We ran r2SCAN on Y3MgO (Pm-3m) (on the lattice of MgSc3O) and found that its average nearest-neighbor distance is 2.425 Å and its ⟨dNN⟩ (Y site, 2-fold coordination) is 2.240 Å.
When BAl3AsSb3 (R3m) is calculated with optB88-vdW, the near-Fermi-level density of states (DOS, window half-width ≈ 0.2 eV) is 0.029 states/eV per atom.
When Ga2Ti6BC (Fm-3m) is calculated with PBEsol, the E_f is -0.57 eV/atom.
When NaCaCdSb (F-43m) (on the lattice of NaCaCdBi) is calculated with HSEsol, the calculated lowest direct band-gap energy E_dir is 0.263 eV.
When BiIn (P4/nmm) is calculated with PBEsol (remark: doubtful: it relaxed to a cell whose proportions differ from the given one's by over 8%), the bulk elastic modulus is 41 GPa.
When AlSc3N4 (Pm-3m) (-2.25% uniaxial strain along [001]) is calculated with r²SCAN+rVV10, the calculated bandgap is 0.64 eV.
When GaMn (P213) (at 15 GPa) is calculated with SCAN, the total magnetic moment per atom is 1.51 μB per atom.
We ran RPA@r²SCAN on IrZrLiSi (F-43m) and found that its E_f is -0.81 eV/atom.
When TiTaN2 (Pmma) is calculated with HSE12+SOC, the near-Fermi-level density of states (DOS, window half-width ≈ 0.2 eV) is 0.298 states/eV per atom.
When CuZnCaGe2 (I-4m2) is calculated with HSE06, the calculated bandgap is 0.00 eV.
When Mg2CdZnSe2S2 (Amm2) is calculated with r2SCAN, the static εr is 7.9.
When V2HfSnS8 (P2/m) is calculated with HSE03, the calculated bandgap is 0.00 eV.
When MoTaAs2 (Imm2) is calculated with PET-OMAD-S (machine-learned potential), the bulk elastic modulus is 183 GPa.
We ran PBEsol on SnGaSb (P-3m1) (-3% uniaxial strain along [1-100]) and found that its cell volume per atom is 30.5 Å³ per atom.
We ran HSE06 on ZrSe (P63/mmc) (remark: doubtful: it includes the strain energy of another functional's geometry) and found that its energy difference ΔE with respect to the P-6m2 phase is 113.5 meV per atom.
We ran r2SCAN on Cd3ZnTe3S (Pmm2) (+2% uniaxial strain along [001], other dimensions held) and found that its lowest zone-center optical phonon frequency (negative if imaginary) is 32.89 cm⁻¹.
When Ru2FeLaSr2O9 (P-3m1) is calculated with HSE06, the E_f is -2.13 eV/atom.
When BiZn3Ca3Sb2H3 (R3) is calculated with LDA, the cell volume per atom is 18.7 Å³ per atom.
When ZnMg5S2Te4 (P3m1) is calculated with r2SCAN, the cell volume per atom is 29.0 Å³ per atom.
When V2SiSb3 (P-4m2) is calculated with PBEsol, the cell volume per atom is 18.1 Å³ per atom.
We ran PET-OMAD-S (machine-learned potential) on WC-type RuB (-1% biaxial strain in the (10-10) plane) and found that its cell volume per atom is 9.8 Å³ per atom.
We ran PBEsol on WC-type NbN (at 5 GPa) and found that its near-Fermi-level density of states (DOS, window half-width ≈ 0.2 eV) is 0.124 states/eV per atom, its GH is 237.2 GPa, its Young's modulus E in the Hill approximation is 583.5 GPa, its elastic tensor component C11 is 634.0 GPa, its elastic tensor component C12 is 238.9 GPa and its elastic tensor component C13 is 164.7 GPa. Experimentally, NbN (hexagonal) at ambient pressure has a Young's modulus of 480 GPa. Experimentally, NbN (phase not stated) at ambient pressure has a shear modulus of 156 GPa (isotropic average).
When NiAs-type CuSn is calculated with PBEsol, the ρ(300 K) is 5.4 μΩ-cm.
When FeKCsGeTe4 (I222) is calculated with HSE06, the E_f is -0.64 eV/atom.